Calculated properties

Task: estimate the r2SCAN + T-matrix and Boltzmann transport result for Gd on C's site in 3C-SiC in F-43m (charge +3, Gd relaxed off the site, no free-carrier scattering, 1e20 defects/cm³, 300 K, relaxation-time approximation) (remark: this method missed its lab check on dopants that give free carriers; the defect's scattering is probably a little low; may not be converged in the phonon mesh).
Answer: phonon frequency at 50% cumulative lattice thermal conductivity 2.0 THz and Λph at 50% cumulative κph 270 nm

Task: estimate the PBEsol at r2SCAN's lattice result for Sb on Si's site next to interstitial C in diamond cubic Si in Fd-3m (charge 0, Cs symmetry, local vibrational mode: the 2nd highest of 3, mainly a stretch of Si-C).
Answer: harmonic mode frequency ω (64-site supercell, Brillouin zone sampled at one point) 848 1/cm

Q: What does rev-vdW-DF2 give for SiH3SiH2SiH2 adsorbed on Si-terminated ZrSi2(021) (axes c < a < b)?
A: The q_Bader(ads) is -0.25 e, the ΔΦ_ads at an area of 0.92 nm² per adsorbate is -0.45 eV and the highest adsorbate normal-mode frequency (harmonic approximation) is 2164 1/cm.

Task: estimate the rev-vdW-DF2//r2SCAN+rVV10 result for the reaction 1/2 H2(g) → H(surface) on Pd(111) + 1.3 H/nm² (adsorbed on the bare surface) (0.79 nm² cell) (remark: r2SCAN+rVV10 missed its lab check; its electronic state is in doubt; r2SCAN+rVV10's magnetism here may be an artefact).
Answer: mean ΔE_rxn from zero up to this coverage -0.53 eV

Q: What does LAK ΔSCF on r2SCAN geometries give for an O atom (neighbours In at 2.05 Å (which has 4 O), Ga at 2.07 Å (5 O), In at 2.14 Å (5 O), In at 2.40 Å (6 O); 3.67 Å from the defect) at an O vacancy holding two H (charge 0; as two H on metals; the missing O was bonded to 4 In; nearest metals In at 1.9 Å, In at 2.4 Å, In at 2.6 Å, In at 3.5 Å and In at 3.6 Å) in amorphous multicomponent oxide with In, Ga and Zn cations in a mole ratio of 2:1:1 (remark: not checked against measurements; a learned potential made the glass; includes a lasting rearrangement of the glass)?
A: The XPS chemical shift ΔEb of the O 1s level relative to its mean in the defect-free film is 0.63 eV.

Q: What does r2SCAN+rVV10//rev-vdW-DF2 give for Co/Si-terminated CoSi2(110) with an adlayer of P atoms (1.21 nm² cell) (remark: not checked against measurements; the surface itself rearranges)?
A: The integral formation energy per adsorbate at 16.5 nm⁻², PH3(g)/H2(g) references is -0.42 eV.

Q: What does B2GP-PLYP-D3(BJ)//ωB97X-D3(BJ) give for the gas-phase dissociative electron attachment e⁻ + SiCl3(OtBu) → SiCl3 + OtBu⁻ (remark: not checked against measurements)?
A: The thermodynamic threshold energy at 0 K is 3.30 eV.

Task: estimate the HSE06 ΔSCF on r2SCAN+rVV10 geometries result for a Mg atom (bonded to 4 O of the surface) of the adsorbed product of the step O-H* + O-Mg(C5H5)* → (O)2Mg* + CpH (earlier: MgCp2 binds at O-H and loses Cp as CpH) on am-SiO2 with a surface OH concentration of 4.1 per nm² (coverage 0.69 per nm²) (remark: its lab check passed, but had no case like this; one small patch, and a learned potential made the glass; the surface is metastable, as it has a lower form; its calibration, in a metal, may not carry over; the product may have lower forms).
Answer: Mg 2p3/2 core-electron binding energy (CEBE) from the adsorbate-free substrate's vacuum level on a scale anchored to one measured line 58.10 eV

Task: estimate the r2SCAN+rVV10 result for a single adsorbed silicon atom on the uncovered (100) facet of c-TaN in its distorted geometry (remark: this method missed its lab check on barriers; the adatom is metastable, as it's lower once it enters or rearranges the surface; it may sink or react before it hops; the slab's magnetism may be an artefact; a soft, vacancy-free slab, unlike the real crystal).
Answer: Ea for hopping along the fast-diffusion direction 1.311 eV and Ea for hopping along the second-fastest diffusion direction 1.315 eV

Q: What does HSE06 hybrid DFT give for Nb on Hf's site in monoclinic HfO2 in P21/c (charge -1, spin 1, about C1 symmetry, nucleus: O with 2 Hf at 1.99 to 2.07 Å and 1 Nb at 2.13 Å, 2.13 Å from the atom with the most spin)?
A: The local p-channel spin population (PAW-sphere projection) is 0.012 electrons.

Q: What does ωB97M-V//PBE0-D3(BJ) give for the gas-phase reaction SnH3(iPr) → SnH3 + iPr?
A: The bond dissociation energy at 298 K (as an enthalpy) is 252.7 kJ mol⁻¹, the free energy change ΔG for the reaction at 298 K, 1 bar is 201 kJ mol⁻¹, the free energy change ΔG for the reaction at 500 K, 1 bar is 166 kJ mol⁻¹ and the free energy change ΔG for the reaction at 700 K, 1 bar is 131 kJ mol⁻¹.

Q: What does scalar-relativistic r2SCAN give for a pair of neutral H and P atoms in vacuum (lowest electronic state found, spin-unrestricted)?
A: The ⟨S^2⟩ at 0.6 Å separation is 2.01, the ⟨S^2⟩ at 0.7 Å separation is 2.01, the ⟨S^2⟩ at 0.8 Å separation is 2.01, the ⟨S^2⟩ at 0.9 Å separation is 2.01, the ⟨S^2⟩ at 1 Å separation is 2.01 and the ⟨S^2⟩ at 1.1 Å separation is 2.01.